Calculated properties

- Rh$_{3}$Hf$_{2}$Sc (P4/mmm, no. 123): HISS computed energy gap 0.00 eV
- Sn$_{7}$S$_{2}$Se$_{2}$Te$_{3}$ (C2/m, no. 12): r2SCAN0 (remark: doubtful: the k-mesh, or the interpolation on it, may be too coarse) computed energy gap 0.58 eV
- AlRhIrTa (I$\bar{4}$m2, no. 119): r2SCAN+SOC computed energy gap 0.00 eV
- TiHfSe$_{2}$Te$_{2}$ (Pm, no. 6): vdW-DF-C09 computed energy gap 0.00 eV
- Zn$_{2}$BeS$_{3}$ (P3m1, no. 156), at p = 1 GPa: GW (G0W0@HSE06) computed energy gap 4.60 eV
- WTa$_{2}$GeSi$_{5}$ (C2, no. 5): HSE06 computed energy gap 0.00 eV
- Al$_{3}$InSbAs$_{3}$ (P3m1, no. 156), ε$_{biax}$ = +3% in the (10$\bar{1}$0) plane, all other strains zero: r2SCAN+SOC computed energy gap 0.37 eV
- AcScTeO6 (P312): r2SCANh computed energy gap 4.64 eV
- AuAg$_{5}$Ti$_{2}$ (Cmmm, no. 65): HSE06 computed energy gap 0.00 eV
- CdCaSrTeO$_{6}$ (Cm, no. 8): HLE16 computed energy gap 2.33 eV
- Be2Zr (P6/mmm): HISS computed energy gap 0.00 eV
- AlAsSnSe (P3m1, no. 156): PBEsol computed energy gap 0.54 eV